Simulation summary

With PET-MAD-S 1.6 (machine-learned potential), we obtain for V4Pt [R-3m] a Voigt–Reuss–Hill shear modulus of 66.54 GPa, a Hill-averaged Young's modulus of 178.8 GPa, a c11 of 285.5 GPa, a c12 of 175.2 GPa, a c13 of 131.3 GPa and a c33 of 275.6 GPa. With DFT-r2SCAN, we obtain for Hg4SrBiAs [R3m] ((1+1) SL) a formation energy per atom of -0.2 eV atom⁻¹. With DFT-r2SCAN, we obtain for Fe3CuBi2Sb2Te4 [Pm] ((1+1) SL) (remark: not the ground state) a crystal density of 6.362 g/cm³, an average distance from each atom to its closest neighbor of 2.590 Å, a lattice parameter a of 6.269 Å, a lattice parameter b of 4.395 Å, a c-axis lattice parameter of 13.29 Å and a lattice angle β of the conventional cell of 90.11 °. Calculations on TaSeS [P3m1] ((3+3) SL) with DFT (LDA) yield an average DOS within approximately ±0.4 eV of the Fermi level of 0.658 states/eV per atom. Calculations on CeSnO4 [P4/nmm] (2 + 2 superlattice) with r²SCAN+D3(BJ)-ATM yield a formation energy per atom of -2.6 eV atom⁻¹. Calculations on ordered ZnSe0.5S0.5 [P3m1] ((2+2) SL) with DFT-r2SCAN yield a crystal density of 4.754 g/cm³, an average distance from each atom to its closest neighbor of 2.371 Å, a lattice parameter a of 3.903 Å, a c-axis lattice parameter of 12.80 Å, a mean S–neighbor distance (4 nearest neighbors) of 2.360 Å and a mean Se–neighbor distance (4 nearest neighbors) of 2.429 Å. With MGGAC, we obtain for HfVSe4 [P-3m1] ((1+1) SL) an average DOS within approximately ±0.4 eV of the Fermi level of 0.344 states/eV per atom, a spin polarization ratio near the Fermi energy of 71.78 % and a max. atomic spin moment m_s of 1.510 μ_B. Calculations on YSiGe [P6/mmm] ((1+1) SL) with DFT-r2SCAN yield a mean atomic volume of 20 Å^3/atom. With optB86b-vdW, we obtain for MnCoN2 [P-4m2] (2 + 2 superlattice) (remark: doubtful: it includes the strain energy of another functional's geometry) a formation energy per atom of -0.3 eV atom⁻¹. Calculations on HfRuGe [P-6m2] with AM05 yield an average DOS within approximately ±0.4 eV of the Fermi level of 0.662 states/eV per atom. Calculations on Cr2C [I4/mcm] with r²SCAN+rVV10 yield a mean atomic volume of 9 Å^3/atom. Measurements on MoAs2 (C2/m) find a band gap of 0 eV (a metal, no gap). With DFT-r2SCAN, we obtain for MoAs2 [C2/m] a calculated bandgap energy of 0.0 eV. Calculations on Nb5V5Pd2 [Pmma] ((2+2) SL) with PET-OMAD-S (machine-learned potential) yield a mean atomic volume of 15 Å^3/atom. Calculations on LaGaTe2 [Pmn21] with TPSS (remark: doubtful) yield an index of refraction n for 589 nm light of 5.135. With OFR2, we obtain for Ag2AlGaO4 [P-3m1] ((1+1) SL) a formation energy per atom of -1.7 eV atom⁻¹. Calculations on NiHgGa [P4_2/mmc] with DFT-PBEsol (remark: doubtful: the average over energy may be far from the value at the Fermi level itself, and can even change the other way) yield an average DOS within approximately ±0.4 eV of the Fermi level of 0.443 states/eV per atom.